Simulation summary

monoclinic WMoO$_{6}$ in P2$_{1}$/c was studied in r2SCAN+U, where its density equals 5.82 g/cm^3 and its formation energy ΔE$_{cp}$ relative to the most competing phases equals 4 meV atom⁻¹.
TiNbMn2Ni4Sb4 in I-4 was studied in r2SCAN, where its density equals 7.71 g/cm^3, its formation energy ΔE$_{cp}$ relative to the most competing phases equals 22 meV atom⁻¹, its cohesive energy per atom equals 4.29 eV atom⁻¹ and its total DOS at the Fermi energy equals 0.39 per eV per atom.